{"formula": "TaBa₂RbO₅", "sg": "Immm, orthorhombic", "xc": "DFT-HSE06", "calculated Eg^dir [eV]": 4.841, "modulus of rigidity (Hill average) [GPa]": 36.78, "Young's modulus (Voigt–Reuss–Hill average) [GPa]": 96.76, "ν (Hill average)": 0.315, "polycrystalline longitudinal elastic wave velocity vl [km s⁻¹]": 4.596, "transverse acoustic velocity vT in polycrystalline form [km s⁻¹]": 2.387}
{"formula": "ZnCd₃Se₃Te", "sg": "Pm, monoclinic", "xc": "DFT-HSE06", "calculated Eg^dir [eV]": 1.549}
{"formula": "MgSr₄Te₅", "sg": "R-3m, rhombohedral", "case": "constrained to the Ca₄MgTe₅ lattice", "xc": "DFT-HSE06", "calculated Eg^dir [eV]": 2.876}
{"formula": "SnGeSiN₄", "sg": "Imma, orthorhombic", "xc": "DFT-HSE06", "calculated Eg^dir [eV]": 2.204}
{"formula": "SnHfO₄", "sg": "Cmmm, orthorhombic", "case": "at 6 GPa", "xc": "TM", "calculated Eg^dir [eV]": 2.698}
{"formula": "TaLi₃S₄", "sg": "P-43m, cubic", "xc": "rSCAN", "calculated Eg^dir [eV]": 3.793}
{"formula": "HgPAs", "sg": "R3m", "xc": "DFT-HSE06", "calculated Eg^dir [eV]": 1.520}
{"formula": "ZrS₃", "sg": "P2₁/m, monoclinic", "xc": "HSE06+D3(BJ)", "calculated Eg^dir [eV]": 2.079, "observed": "smallest direct gap = 2.57 eV (ZrSe3 type, single crystal, E perpendicular to b, optical absorption)"}
{"formula": "MoSiGe", "sg": "P3₂12, trigonal", "case": "+1.5% (0001) biaxial strain", "xc": "rev-vdW-DF2", "remark": "doubtful: the gap is so narrow that the bands may be crossed or inverted", "calculated Eg^dir [eV]": 0.267}
{"formula": "MgCaSrS₃", "sg": "C2/c, monoclinic", "xc": "DFT (LDA)", "calculated Eg^dir [eV]": 2.788}
{"formula": "P₂Te₂SeS", "sg": "P-1, triclinic", "xc": "DFT-PBEsol", "calculated Eg^dir [eV]": 0.569}
{"formula": "Al₂Se₂Te", "sg": "I4₁md, tetragonal", "case": "-1.5% uniaxial deformation along [100]", "xc": "PBE0", "calculated Eg^dir [eV]": 4.079}
{"formula": "Sc4YAlN6", "sg": "Amm2", "xc": "DSH", "calculated Eg^dir [eV]": 1.569}
{"formula": "ordered Mg₀.₇₅Zn₀.₂₅O", "sg": "I-42m, tetragonal", "xc": "DFT-HSE06", "calculated Eg^dir [eV]": 4.370}
{"formula": "LaIBr2", "sg": "Cmc21", "case": "+2% uniaxial strain along [100]", "xc": "HISS", "calculated Eg^dir [eV]": 4.115}
{"formula": "ordered Si₀.₅Ge₀.₅", "sg": "P3m1, trigonal", "xc": "DFT (LDA)", "calculated Eg^dir [eV]": 0.649}